Computed values

compound; case; theory; remark; result
Si nitride Si-N scission by H3PO4 (SiF3-NHSiH3 cluster, aqueous phase); extra explicit waters: 2, etchant: 1 M, mechanism: associative; r2SCAN-D4/SMD//B3LYP-D4; "this method missed its lab check; the change with temperature is unreliable; rough, as its top isn't a saddle; ωB97M-V's Si-N barriers are far below those from measured etch rates"; "log10(k_Eyring/s⁻¹) per bond at 80 °C with 1 mol/L etchant 6.9; log10(k_Eyring/s⁻¹) per bond at 160 °C with 1 mol/L etchant 7.0"
aqueous-phase hydrolysis of the Si-O linkage by H3O⁺ in the Si(OH)F2-OSiH3 cluster representing SiO2; extra explicit waters: 6, etchant: 1 M, mechanism: associative; ωB97M-V/C-PCM//B3LYP-D4; "this method missed its lab check; the change with temperature is unreliable; probably too high, as the hydronium must stay beside the bond"; "log10(k_Eyring/s⁻¹) per bond at 80 °C with 1 mol/L etchant -0.9; log10(k_Eyring/s⁻¹) per bond at 160 °C with 1 mol/L etchant -0.5"
SiH3-GeH3 + NH4⁺/F⁻ (aqueous Si–Ge cleavage, SiGe cluster model); 3 more waters included explicitly, 1 mol dm⁻³ etchant with its components already associated, proceeds associatively; LC-ωPBE-D3(BJ)/SMD//B3LYP-D4; "this method missed its lab check; the change with temperature is unreliable; ωB97M-V's barriers for Ge and SiGe are far above those from measured etch rates"; log10(k_Eyring/s⁻¹) per bond at 80 °C with 1 mol/L pre-associated etchant -1.9
cluster-model (Si10, H-capped, (100)-like) edge SiH2-Si bond under oxidation by H2O2 with NH3 in aqueous solution; 3 additional explicit water molecules, 1 M preassociated etchant, stepwise oxidation; r2SCAN-D4/SMD//B3LYP-D4; "this method missed its lab check; the change with temperature is unreliable"; log10(k_Eyring/s⁻¹) per bond at 80 °C with 1 mol/L pre-associated etchant 3.4